Simulation summary

rhombohedral Mn1 Mo1 O6 Sc2 (#146) by r2SCAN => n at 589 nm 2.070, n at 193 nm 2.621
cubic Mo9 Ta3 W4 (#221) by PBEsol (remark: doubtful) => n at 589 nm 3.331
Sc4NiPt3Cu4Sn4 (P-43m) by PBEsol (remark: doubtful) => n at 589 nm 2.505
monoclinic Au5 Sn1 (#12) by mTASK (remark: doubtful) => n at 589 nm 1.580
orthorhombic Co2 La1 Pt2 Si1 (#65) by PBEsol => n at 589 nm 2.695, n at 193 nm 1.744, 193 nm extinction coefficient 1.683
rhombohedral S3 Sb1 Si1 (#148) by r2SCAN+D3(BJ) (remark: doubtful) => n at 589 nm 3.897
Cd2Si (Fm-3m) by MS-PBEl (remark: doubtful) => n at 589 nm 4.213, n at 193 nm 0.515
Au2CuAgS8 (P2) by PBEsol (remark: doubtful: two programs disagree under PBEsol) => n at 589 nm 2.712
orthorhombic Ag1 As1 Se1 (#62) by mBJ (remark: doubtful) => n at 589 nm 3.226
cubic Al1 Fe1 Mn1 Ti1 (#216) by r2SCAN (remark: doubtful: two programs disagree under PBEsol) => n at 589 nm 2.646, 589 nm extinction coefficient 2.637, 193 nm extinction coefficient 1.994
tetragonal Ag6 Ga1 In1 (#123) by PBEsol (remark: doubtful) => n at 589 nm 0.744, 193 nm extinction coefficient 1.592
orthorhombic Mo2 Nb1 Pt8 V1 (#69) by r2SCAN (remark: doubtful: two programs disagree under PBEsol) => n at 589 nm 4.851, 589 nm extinction coefficient 3.716
monoclinic O8 Ti1 Zr3 (#6) by r2SCAN (remark: doubtful: two programs disagree under PBEsol) => n at 589 nm 2.226